Calculations on an In atom (with a share of the trapped electrons; neighbours O at 2.10, 2.18, 2.29, 2.35 and 2.39 Å; nearest metal In at 2.79 Å; 2.73 Å from the defect) at interstitial H (charge -1; as a hydroxyl; nearest metals Ga at 2.3 Å, Ga at 2.6 Å, In at 2.6 Å, Ga at 2.7 Å and In at 2.7 Å) in amorphous In-Ga-O with In:Ga = 1:1 with HSE06 on r²SCAN geometries (remark: such values missed their lab check, which had only other elements; a learned potential made the glass; metals trap two of the electrons, and in HSE06 such forms are almost never as stable as charge +1; includes a lasting rearrangement of the glass) yield a QCC C_Q for In-115 of -364 MHz and an electric-field-gradient (EFG) asymmetry η of 0.42.
Calculations on CHCN adsorbed on Al/Cu-terminated θ-CuAl2(101) with RPBE//rev-vdW-DF2 (remark: the same calculation in rev-vdW-DF2 missed its lab check) yield a formation energy taking CH4(g), NH3(g) and H2(g) as reference states of 3.77 eV.
With BEEF-vdW on rev-vdW-DF2 geometries, we obtain for an ordered monolayer of the phosphonic acid C4H11O3P (R-PO(OH)2 → RPO3* + H2, R = butyl) on pristine Au(111) (grafting density 3.43 molecules/nm², 1 per simulation cell) (remark: this kind of calculation missed its lab check; such changes were mostly too negative; without the herringbone reconstruction) a ΔΦ of 0.52 eV.
Calculations on GaSb:Ge (F-43m, N_Ge = 5.5×10²⁰ cm⁻³, 3.12% of Ga sites) (ordered neutral dopants, r2SCAN+rVV10 lattice parameters of the pristine host, spin-orbit coupling neglected) with r2SCAN (remark: the same calculation in HSE06 missed its lab check) yield a Burstein–Moss shift ΔEBM (undoped host, rigid bands, same electron concentration) of 0.592 eV, a m*e,opt of the undoped host in the RBA at matched carrier density of 0.171 m₀ and a bare plasma frequency ωp of the pristine host under rigid-band n-type doping to the same carrier density of 2.11 eV.
With r2SCAN, we obtain for interstitial N at the coincidence interface of tetragonal MoSi2(110) with β-Si3N4(0001) (energetically preferred site, 0.53 nm² of interface per solute atom, 3:1 surface cells matched at 29.9°, mismatch strain of 3.1% and 2.8% taken up by Si3N4) (remark: an idealized interface, with no sites tried inside the Si3N4) a Voronoi cell volume of the N solute of 9.8 Å³.
Calculations on a loss peak (mostly the rock of CH3 bonded to O) in the infrared difference spectrum (after less before, reacting groups only, field normal to the surface, 20 cm-1 line width) of the step O-H* + O-Hf(OMe)3* → (O)2Hf(OMe)2* + MeOH (earlier: Hf(OMe)4 monomer binds at O-H and loses OMe as MeOH) on a-SiO2 surface at a coverage of 4.1 OH/nm² (cell area 1.5 nm²) with r²SCAN+rVV10 (remark: such values missed their lab check in r2SCAN+rVV10; one small patch, and a learned potential made the glass; the product may have lower forms) yield a harmonic frequency ω of 1189 cm⁻¹.
With r2SCAN, we obtain for an O atom (bonded to 2 In and 1 Zn; 2.77 Å from the defect) at an O vacancy with one H 2.8 Å away (charge -1; as H on metal; the missing O was bonded to 2 In, 1 Ga and 1 Zn; the metals nearest to the vacant site are In at 1.5 Å, In at 2.1 Å, Zn at 2.2 Å, Ga at 2.2 Å and Ga at 3.4 Å) in In-Ga-Zn oxide (amorphous, 3:1:2 metal atomic ratio) (remark: not checked against measurements; a learned potential made the glass; metals trap two of the electrons, and in HSE06 such forms are almost never as stable as charge +1; without the cell's charged background, about 0.2 eV higher per unit of positive charge; with the core hole its sign may differ) an O 1s BE shift (initial state only) vs. mean O BE of the defect-free film of -0.52 eV and an initial-state O 1s core-level binding energy shift relative to the same atom in the defect-free structure of 0.13 eV.
Calculations on hcp-Hf symmetric tilt GB, GB plane (30-34), tilt axis [1-210] with r2SCAN (remark: not checked against measurements) yield a W_sep (to plain, relaxed crystal faces) of 3.22 J m⁻² and a perfect-crystal cleavage energy for the planes of the boundary of 4.01 J m⁻².
With HISS, we obtain for N_O near the a-Al2O3/a-InGaZn4O7 interface (interface 1, depth 0.0 Å into a-Al2O3, CN(Al) = 2, CN(Zn) = 2) (remark: one site in one model; shallow levels aren't counted; includes a wider rearrangement of the stack; a more oxidized form may be more stable) a stable charge state at the VBM of amorphous InGaZn4O7 of 3 e and a stable charge q with the Fermi energy at the amorphous InGaZn4O7 conduction-band edge of -1 e.
With r2SCAN, we obtain for a germanium atom occupying a nitrogen lattice site in WN (tungsten mononitride) (space group Pm-3m) a Bader charge on Ge of 1.13 e, a Ge site moment, m(Ge) of 0 μ_B, a relaxation volume of 9.3 Å³ and a d_min(Ge-N) of 2.01 Å.
With r²SCAN+rVV10, we obtain for the reaction Cu(NH3)2* + Br* → Cu vacancy + CuBr(NH3)2(g) at a top Cu atom (originally bonded to 3 Br) on (110) CuBr surface (1.78 nm² surface cell) (remark: not checked against measurements; a state is an ion pair, not a neutral adsorbed molecule; the whole slab distorted, so it may not be the real surface) a desorption energy of the volatile etch product of 2.32 eV.
Calculations on a polar o-phase (Pca21) ZrO2 (100) film with 6 layers of metal ions and vacuum on both sides (c-polar, 1×2 surface cell (51 Å²), clean faces, 1 Al_Zr + 1 F_O, both at the outermost cation layer) with r²SCAN+rVV10 (remark: not checked against measurements; the doped film is only metastable) yield a solution energy per aluminium atom from corundum and HF, releasing monoclinic ZrO2 and H2O of -1.524 eV per Al and a change in E_vac(dopant side) − E_vac(far side) due to doping of 0.78 eV.